According to LAK, the (010) surface plane of tantalum(V) oxide (Ta2O5) in Cmmm, #65 (13.1-Å-thick slab) has an ionisation energy of 5.90 eV.